Simulation summary

| crystal | space group | case | method | remark | result |
|---|---|---|---|---|---|
| rhombohedral indium gallium zinc oxide | R3m, rhombohedral | erbium dopant on a gallium site, ordered supercell, charge state 0, 1E+20 defects/cc, isotropic average | HSE06 (partly with r2SCAN force constants) + T-matrix and Boltzmann transport | the same calculation in r2SCAN missed its lab check; the real, disordered material conducts heat much less well | lattice thermal conductivity κL at 300 K in the mass-only approximation for defect scattering 22.5 W m⁻¹ K⁻¹; phonon thermal conductivity at 300 K with defect-induced force-constant changes but no mass difference 23.7 W m⁻¹ K⁻¹ |
| cubic diamond (carbon) | - | substitutional selenium impurity, q = +2, defect density 1×10²⁰ cm⁻³, without phonon-carrier scattering | HSE06 (partly with r2SCAN force constants) + T-matrix and Boltzmann transport | the same calculation in r2SCAN missed its lab check on dopants that give free carriers; from a small supercell, whose images affect the defect strongly | phonon thermal conductivity kph at 300 K for a Casimir length of 20 nm 64.9 W m⁻¹ K⁻¹; phonon thermal conductivity kph at 300 K for a Casimir length of 100 nm 177 W m⁻¹ K⁻¹; phonon thermal conductivity kph at 300 K for a Casimir length of 1000 nm 339 W m⁻¹ K⁻¹ |
| baddeleyite-type hafnia | - | carbon dopant on an oxygen site, threefold-coordinated O site, charge state +4, C relaxed off-site into an interstitial–vacancy-like configuration, free-carrier scattering neglected, directionally averaged | r2SCAN + T-matrix and Boltzmann transport | this method missed its lab check on dopants that give free carriers; the defect's scattering is probably a little low; the host's anharmonic force constants fit less well than usual | kL (300 K, defect conc. 1e17 cm⁻³) 13.0 W m⁻¹ K⁻¹; κL at 300 K with 1 × 10¹⁸ defects/cm³ 13.0 W m⁻¹ K⁻¹; lattice thermal conductivity κl (300 K, 1e19 defects/cm³) 12.3 W m⁻¹ K⁻¹; lattice thermal conductivity at 300 K for a defect concentration of 1 × 10²⁰ cm⁻³ 9.02 W m⁻¹ K⁻¹; phonon heat conductivity for 1 × 10²¹ defects per cubic centimeter at 300 K 4.15 W m⁻¹ K⁻¹ |
| α-aluminum oxide | R-3c, rhombohedral | germanium dopant on an aluminum site, charge state -1, free-carrier scattering neglected, defect concentration 1 × 10²⁰ cm⁻³, directionally averaged | HSE06 (partly with r2SCAN force constants) + T-matrix and Boltzmann transport | the same calculation in r2SCAN missed its lab check on dopants that give free carriers | lattice thermal conductivity κL at 300 K in the mass-only approximation for defect scattering 32.4 W m⁻¹ K⁻¹ |